[DFT-r2SCAN] vanadium carbide (V2C) (P-3m1, trigonal), dilute solid solution of sodium: heat of solution of Na on V's site = 4.73 eV, heat of solution of Na on V's site at saturation = 4.73 eV, change of volume by one atom of Na on V's site = 5.6 Å³, binding energy of Na on V's site with a vacancy = 1.20 eV